First-principles data

Formula	Space group	Case	Theory	Remark	Result
AgAl₇	P4/mmm	-	r2SCAN	doubtful	near-Fermi-level density of states (DOS, window half-width ≈ 0.4 eV) 0.341 states/eV per atom
Sc₄ZrCu	P4/mmm	neutral Sc vacancy (12-fold site), 24-atom cell	r2SCAN+rVV10	-	near-Fermi-level density of states (DOS, window half-width ≈ 0.4 eV) 1.211 states/eV per atom
Ni₃GeSi₂	P2₁/m	-	r2SCAN	-	near-Fermi-level density of states (DOS, window half-width ≈ 0.4 eV) 0.302 states/eV per atom
TiW₃O₈	P2	-	PBEsol	-	near-Fermi-level density of states (DOS, window half-width ≈ 0.4 eV) 0.453 states/eV per atom; E_mix (ref. WO₂ and TiO₂, both Pbcn) 64.42 meV per atom
HfNb₂TiO₈	Pm	neutral Nb vacancy (site 1 of 2), 24-atom cell	HSE06	-	near-Fermi-level density of states (DOS, window half-width ≈ 0.4 eV) 0.353 states/eV per atom
D0c Pt₃Al	-	Ga substitutional on Al, 1 in 8	optB88-vdW	-	near-Fermi-level density of states (DOS, window half-width ≈ 0.4 eV) 0.510 states/eV per atom
Fe3Sn2Ge	P6/mmm	In substituting for Ge, 1 in 6	WC	not the ground state	near-Fermi-level density of states (DOS, window half-width ≈ 0.4 eV) 0.857 states/eV per atom; DOS spin polarization near EF -29.32 %; maximum spin magnetic moment on a single atom 1.976 Bohr magnetons
AgCuO₂	P6₃/mmc	-	r2SCAN+D3(BJ)-ATM	-	near-Fermi-level density of states (DOS, window half-width ≈ 0.4 eV) 0.208 states/eV per atom; DOS spin polarization near EF 43.32 %; maximum spin magnetic moment on a single atom 0.979 Bohr magnetons
Ba₂CaAu	P4mm	-	r2SCAN+SOC	-	near-Fermi-level density of states (DOS, window half-width ≈ 0.4 eV) 0.973 states/eV per atom
Sc₃Ni₂In₄	P-6	Cd substitutional on In (11-fold site), 1 in 12	HSE06	-	near-Fermi-level density of states (DOS, window half-width ≈ 0.4 eV) 0.286 states/eV per atom
TiTaRu₆	P4/mmm	neutral C interstitial, 32-atom cell	PBEsol	-	near-Fermi-level density of states (DOS, window half-width ≈ 0.4 eV) 1.003 states/eV per atom
Ti6C5F	C2/m	-	HSE06	-	near-Fermi-level density of states (DOS, window half-width ≈ 0.4 eV) 0.245 states/eV per atom